{"compound": "bare (111) slab of bixbyite-phase In2O3", "system": "C atom (bonded to 2 H, O and C) of intact adsorbed EtOH, coverage 0.56 × 10¹⁴ cm⁻²", "method": "r2SCAN+rVV10", "C–H bond length [Å]": 1.09, "C–O bond length [Å]": 1.44, "interatomic distance between bonded C atoms [Å]": 1.51, "height above the topmost non-hydrogen atom of the adsorbate-free surface [Å]": 2.2}
{"compound": "wurtzite gallium mononitride", "system": "Ca–P defect pair (Ca_Ga–P_N), total magnetic moment 0 μB for q = +3 and 1 μB for q = +2, metastable configuration at q = +3", "method": "hybrid DFT (HSE06)", "remark": "it has rearranged away from the named sites; one charge is never the lowest (negative U); the same atoms are lower as another defect; such energies were too low in their lab check", "vertical luminescence energy for conduction-band electron capture, initial defect charge +3 [eV]": 2.48, "Franck-Condon photoionization energy for hole release from charge +3 [eV]": 0.73}
{"compound": "amorphous In-Zn oxide (In:Zn = 1:1)", "system": "O atom (bonded to 1 In and 3 Zn; 2.72 Å from the defect) at an O vacancy holding one H (charge +1; as H on metal; the missing O was bonded to 3 In; nearest metals In at 1.9 Å, In at 2.3 Å, In at 2.6 Å, Zn at 3.3 Å and Zn at 3.3 Å)", "method": "DFT (r2SCAN)", "remark": "not checked against measurements; a learned potential made the glass; includes a lasting rearrangement of the glass; without the cell's charged background, about 0.2 eV higher per unit of positive charge; with the core hole its sign may differ", "initial-state chemical shift of the O 1s binding energy from its mean in the defect-free film [eV]": 0.36, "O 1s binding energy shift without final-state effects, relative to the same atom in the absence of the defect [eV]": -0.14}
{"compound": "Langmuir–Hinshelwood step AlF(a) + H(a) → Al(a) + HF(a) on the (100) face of Rh", "method": "optB88-vdW//rev-vdW-DF2", "remark": "the same calculation in rev-vdW-DF2 missed its lab check; no saddle was found on the path; the top lies below the separated reactants or products", "E_max(proposed path) − ΣE(separately adsorbed reactants) [eV]": 2.07}